Simulation summary

With rev-vdW-DF2, we obtain for SiH3SiH2SiH2(ads) → SiH3SiH2(ads) + SiH2(ads) on C54-phase TiSi2(111) with Si termination a length of the breaking Si-Si bond at the TS of 2.69 Å, a modulus of the imaginary harmonic frequency of the transition structure on a rigid slab of 84 cm⁻¹, a Q_ads^TS (Bader, net) of -0.54 e and a ZPE correction to the forward barrier of -0.01 eV.